DFT results

* GaSe (gallium selenide), 2D slab: HSE06 hybrid DFT ionization potential 6.23 eV
* rhombohedral ScAlO3 (scandium aluminate) (R3c, rhombohedral), (11-20) facet, 5.1 Å thick film: DFT (PBE) ionization potential 6.42 eV